Calculated properties

Calculations on neutral Si_Zn in ZnSiO3 ilmenite (40-atom cell) with PBE yield a mean radial shift ⟨Δr⟩ of the defect's first neighbours (negative if inward) of -0.075 Å and a maximum atomic displacement in the host lattice of 0.211 Å. Calculations on a neutral Ti vacancy (site 1 of 5) in La4Ti5Te3O24 (P1) (36-atom cell) with PBE yield a mean radial shift ⟨Δr⟩ of the defect's first neighbours (negative if inward) of 0.231 Å and a maximum atomic displacement in the host lattice of 0.581 Å. With PBE, we obtain for neutral V_Au in C15 Au2Pb (24-atom cell) a mean radial shift ⟨Δr⟩ of the defect's first neighbours (negative if inward) of -0.060 Å and a maximum atomic displacement in the host lattice of 0.069 Å. Calculations on neutral V_In in Sc3InN4 (Pmmm) (32-atom cell) with LDA yield a mean radial shift ⟨Δr⟩ of the defect's first neighbours (negative if inward) of 0.070 Å and a maximum atomic displacement in the host lattice of 0.110 Å. Calculations on a neutral Zr-on-Ru antisite in B2 ZrRu (Pm-3m) (32-atom cell) with PBE yield a mean radial shift ⟨Δr⟩ of the defect's first neighbours (negative if inward) of 0.056 Å and a maximum atomic displacement in the host lattice of 0.056 Å. Calculations on neutral Si_Co in B20 CoSi (32-atom cell) with PBE yield a mean radial shift ⟨Δr⟩ of the defect's first neighbours (negative if inward) of 0.022 Å and a maximum atomic displacement in the host lattice of 0.147 Å. With PBEsol, we obtain for neutral V_P (next to 2 Al and 2 Ga) in InGaAlP3 (Imm2) (30-atom cell) a mean radial shift ⟨Δr⟩ of the defect's first neighbours (negative if inward) of -0.195 Å and a maximum atomic displacement in the host lattice of 0.234 Å. Calculations on neutral V_Te (site 6 of 7) in Mo4SeTe7 (P3m1) (36-atom cell) with rev-vdW-DF2 (remark: doubtful) yield a mean radial shift ⟨Δr⟩ of the defect's first neighbours (negative if inward) of 0.158 Å and a maximum atomic displacement in the host lattice of 0.240 Å. With PBEsol, we obtain for a neutral Na-on-Ti antisite in Na2Ti2Sb2O (I4/mmm) (35-atom cell) a mean radial shift ⟨Δr⟩ of the defect's first neighbours (negative if inward) of 0.114 Å and a maximum atomic displacement in the host lattice of 0.134 Å. Calculations on a neutral Si-on-W antisite in TaWSi4 (Cmmm) (36-atom cell) with r2SCAN yield a mean radial shift ⟨Δr⟩ of the defect's first neighbours (negative if inward) of 0.050 Å and a maximum atomic displacement in the host lattice of 0.058 Å. Calculations on neutral V_Pt in C15 CaPt2 (24-atom cell) with PBE yield a mean radial shift ⟨Δr⟩ of the defect's first neighbours (negative if inward) of -0.003 Å and a maximum atomic displacement in the host lattice of 0.040 Å. With PBE+D3(BJ), we obtain for neutral V_Nb in NbMoSe4 (Cm) (36-atom cell) a mean radial shift ⟨Δr⟩ of the defect's first neighbours (negative if inward) of -0.121 Å and a maximum atomic displacement in the host lattice of 0.163 Å. Calculations on neutral V_C (site 1 of 2) in Nb4C3N (Fmm2) (24-atom cell) with PBE yield a mean radial shift ⟨Δr⟩ of the defect's first neighbours (negative if inward) of 0.052 Å and a maximum atomic displacement in the host lattice of 0.055 Å. Calculations on neutral V_N (site 1 of 2) in β-Si3N4 (P63/m) (28-atom cell) with PBEsol yield a mean radial shift ⟨Δr⟩ of the defect's first neighbours (negative if inward) of -0.110 Å and a maximum atomic displacement in the host lattice of 0.219 Å. With PBEsol, we obtain for neutral Ti_Zr in ZrTiN2 (R-3m) (32-atom cell) a mean radial shift ⟨Δr⟩ of the defect's first neighbours (negative if inward) of -0.061 Å and a maximum atomic displacement in the host lattice of 0.066 Å. With r2SCAN, we obtain for a neutral As-on-Al antisite (next to 3 As and 1 P) in GaAl2As2P (P3m1) (24-atom cell) a mean radial shift ⟨Δr⟩ of the defect's first neighbours (negative if inward) of 0.139 Å and a maximum atomic displacement in the host lattice of 0.194 Å. Calculations on a neutral S vacancy in chalcopyrite AgGaS2 (I-42d) (32-atom cell) with PBEsol yield a mean radial shift ⟨Δr⟩ of the defect's first neighbours (negative if inward) of -0.636 Å and a maximum atomic displacement in the host lattice of 1.052 Å. Calculations on neutral Te_Se (site 2 of 3) in Nb2Se3Te (P3m1) (under +1% of biaxial strain in the (0001) plane, 24-atom cell) with PBE+D3(BJ) yield a mean radial shift ⟨Δr⟩ of the defect's first neighbours (negative if inward) of 0.112 Å and a maximum atomic displacement in the host lattice of 0.124 Å. With PBE+D3(BJ), we obtain for neutral V_Ga (site 2 of 3) in InGa3Se4 (P3m1) (32-atom cell) a mean radial shift ⟨Δr⟩ of the defect's first neighbours (negative if inward) of -0.577 Å and a maximum atomic displacement in the host lattice of 1.157 Å. With PBEsol, we obtain for neutral V_S (site 1 of 6) in CdZn5S6 (P3m1) (36-atom cell) a mean radial shift ⟨Δr⟩ of the defect's first neighbours (negative if inward) of -0.254 Å and a maximum atomic displacement in the host lattice of 0.564 Å. Calculations on a neutral O vacancy (2-fold site) in Au2O3 (Fdd2) (30-atom cell) with PBE yield a mean radial shift ⟨Δr⟩ of the defect's first neighbours (negative if inward) of -0.181 Å and a maximum atomic displacement in the host lattice of 0.213 Å. Calculations on neutral V_Se (next to 3 In) in InGaSe2 (P63mc) (32-atom cell) with PBE+D3(BJ) yield a mean radial shift ⟨Δr⟩ of the defect's first neighbours (negative if inward) of -0.269 Å and a maximum atomic displacement in the host lattice of 0.279 Å. Calculations on neutral V_Fe in CuFeSe2 (P-42m) (32-atom cell) with PBEsol yield a mean radial shift ⟨Δr⟩ of the defect's first neighbours (negative if inward) of -0.051 Å and a maximum atomic displacement in the host lattice of 0.072 Å. With LDA, we obtain for neutral Sn_Au in AuCu3Sn4 (C2) (32-atom cell) a mean radial shift ⟨Δr⟩ of the defect's first neighbours (negative if inward) of 0.095 Å and a maximum atomic displacement in the host lattice of 0.169 Å. Calculations on neutral V_C (site 5 of 5) in MoSi4C5 (P3m1) (40-atom cell) with r2SCAN yield a mean radial shift ⟨Δr⟩ of the defect's first neighbours (negative if inward) of -0.150 Å and a maximum atomic displacement in the host lattice of 0.209 Å. With PBEsol, we obtain for neutral V_N (next to 1 In and 3 Y) in Y3Al2InN6 (P31m) (36-atom cell) a mean radial shift ⟨Δr⟩ of the defect's first neighbours (negative if inward) of -0.074 Å and a maximum atomic displacement in the host lattice of 0.140 Å. Calculations on neutral V_As (next to 6 Al) in ScAl2As3 (P-6m2) (24-atom cell) with PBEsol yield a mean radial shift ⟨Δr⟩ of the defect's first neighbours (negative if inward) of 0.110 Å and a maximum atomic displacement in the host lattice of 0.110 Å. With PBE, we obtain for a neutral Sn vacancy in ZrSnTe (P4/nmm) (24-atom cell) a mean radial shift ⟨Δr⟩ of the defect's first neighbours (negative if inward) of -0.073 Å and a maximum atomic displacement in the host lattice of 0.204 Å. Calculations on neutral V_Ti in ZrTiAl2Sb2 (F222) (36-atom cell) with PBE yield a mean radial shift ⟨Δr⟩ of the defect's first neighbours (negative if inward) of 0.005 Å and a maximum atomic displacement in the host lattice of 0.111 Å. With PBEsol, we obtain for neutral V_Hf (site 2 of 2) in Hf3ZrO8 (I-42m) (24-atom cell) (remark: doubtful: the cell may not be fully relaxed) a mean radial shift ⟨Δr⟩ of the defect's first neighbours (negative if inward) of 0.194 Å and a maximum atomic displacement in the host lattice of 0.264 Å. Calculations on a neutral In-on-Al antisite in In2AlAs3 (Cm) (30-atom cell) with PBE yield a mean radial shift ⟨Δr⟩ of the defect's first neighbours (negative if inward) of 0.151 Å and a maximum atomic displacement in the host lattice of 0.157 Å. With PBE, we obtain for neutral Ni_Pd in Fe5CoPd2Ni2 (P2/m) (30-atom cell) a mean radial shift ⟨Δr⟩ of the defect's first neighbours (negative if inward) of -0.047 Å and a maximum atomic displacement in the host lattice of 0.060 Å.